Within evGW0@r2SCAN, tetragonal MgHg2Pb2Se5 (I-4m2) is found to have a calculated smallest direct gap of 1.413 eV.

cubic Cu9In4 (P-43m) (at 10 GPa) was studied in DFT (r2SCAN), where its density of states within about 0.4 eV of the Fermi level equals 0.171 states/eV per atom.

Be2Hg3S4Se (Imm2) was studied in PBEsol+D3(BJ), where its calculated smallest direct gap equals 0.394 eV.

Within DFT (PBEsol), Sr2PdCoSi2 (P-4m2) is found to have a formation energy of -0.55 eV per atom.

MoN (P63/mmc) (+4.5% shear strain between [0001] and [11-20]) was studied in OFR2, where its density of states within about 0.2 eV of the Fermi level equals 0.394 states/eV per atom.

Within DFT (r2SCAN), monoclinic Al3In2P2Sb3 (Cm) is found to have a mean electron effective mass of 0.11 electron masses.

orthorhombic FePd3Au (Cmcm) was studied in EAM (force field) (remark: without LO-TO splitting), where its highest zone-center phonon frequency equals 208 cm⁻¹.

orthorhombic Mo3Pt4Co (Cmm2) was studied in r2SCAN+rVV10, where its formation energy equals -0.11 eV per atom.